DFT-r2SCAN gives BaSr5S2Te2Se2 [Pm] a bulk modulus of 42 GPa.
DFT-PBEsol predicts that Sc4FeZn3 [P4/mmm] has a bulk modulus of 92 GPa.
DFT-r2SCAN predicts that GaInRh$_{3}$S$_{2}$ [R$\bar{3}$m] has a bulk modulus of 121 GPa.
PET-OMat-S+D3(BJ) (machine-learned potential) predicts that GaInYN$_{3}$ [P2$_{1}$] has a bulk modulus of 133 GPa.
PET-MAD-S 1.6 (machine-learned potential) gives Al$_{2}$In$_{3}$P$_{4}$As [Imm2] a bulk modulus of 68 GPa.
DFT-r2SCAN gives AuRb$_{3}$Br$_{2}$ [Immm] a bulk modulus of 13 GPa.
DFT-r2SCAN predicts that HgMg$_{3}$Se$_{2}$Te$_{2}$ [Amm2] has a bulk modulus of 43 GPa.
rVV10 predicts that Ga$_{2}$TeS [P6$_{3}$mc] has a bulk modulus of 30 GPa.
SevenNet-l3i5 (machine-learned potential) gives LaSeO [Cmce] a bulk modulus of 73 GPa.
PET-OMat-S (machine-learned potential) gives Cr$_{5}$W [P$\bar{1}$] a bulk modulus of 226 GPa.
DFT-PBEsol gives Ca4GeS5 [I4] a bulk modulus of 59 GPa.
DFT-PBEsol gives Cr$_{2}$La$_{2}$CSi$_{2}$ [I4/mmm] a bulk modulus of 63 GPa.
MACE-MPA-0 (machine-learned potential) predicts that Bi$_{2}$Ni [Pa$\bar{3}$] has a bulk modulus of 61 GPa.
Stillinger-Weber (force field) gives Zn$_{3}$Cd$_{2}$S$_{2}$Se$_{3}$ [Imm2] a bulk modulus of 67 GPa.
SevenNet-0 (machine-learned potential) predicts that Pd$_{3}$RuSc$_{4}$ [P4/mmm] has a bulk modulus of 124 GPa.
DFT-PBEsol gives La4AgAl [P4/mmm] a bulk modulus of 36 GPa.
PET-OMAD-S+D3(BJ) (machine-learned potential) predicts that Au$_{3}$Na$_{2}$KP$_{2}$ [R$\bar{3}$m] has a bulk modulus of 43 GPa.
PET-OMat-S (machine-learned potential) gives NbSiC$_{2}$ [Pmn2$_{1}$] a bulk modulus of 191 GPa.
DFT-r2SCAN gives PtLaSiGe [Amm2] a bulk modulus of 115 GPa.
DFT-PBEsol predicts that CdGaSbSe [R3m] has a bulk modulus of 51 GPa.
MACE-MPA-0 (machine-learned potential) predicts that AgCuPd$_{3}$Sr [P6$_{3}$/mmc] has a bulk modulus of 86 GPa.
SevenNet-l3i5 (machine-learned potential) predicts that RhFe$_{2}$Zr$_{3}$ [P4/mmm] has a bulk modulus of 160 GPa.
PET-MAD-S 1.6 (machine-learned potential) gives Zr$_{2}$Ge [I4/mcm] a bulk modulus of 113 GPa.
DFT-PBEsol predicts that CoLiNa$_{2}$H$_{6}$ [P$\bar{3}$m1] has a bulk modulus of 22 GPa.
PET-MAD-S 1.6 (machine-learned potential) gives SnAu$_{2}$Mg$_{4}$ [R$\bar{3}$m] a bulk modulus of 62 GPa.
PET-OMat-S (machine-learned potential) predicts that SrFeRhAs2 [I-4m2] has a bulk modulus of 68 GPa.
MACE-MPA-0+D3(BJ) (machine-learned potential) predicts that GaCuTeS [Cc] has a bulk modulus of 64 GPa.
HISS gives NiRhLa$_{2}$B$_{2}$N$_{2}$ [P$\bar{4}$m2] a bulk modulus of 175 GPa.
DFT-PBEsol predicts that Ta$_{3}$ZrMg$_{5}$ [Imm2] has a bulk modulus of 75 GPa.
PET-OMAD-S (machine-learned potential) predicts that K4Sr3CdBi4 [I-42m] has a bulk modulus of 14 GPa.
DFT-HSE06 gives TaAu$_{3}$SeS$_{3}$ [R3m] a bulk modulus of 34 GPa.
DFT-HSE06 gives Ca$_{3}$PClI$_{2}$ [P4/mmm] a bulk modulus of 35 GPa.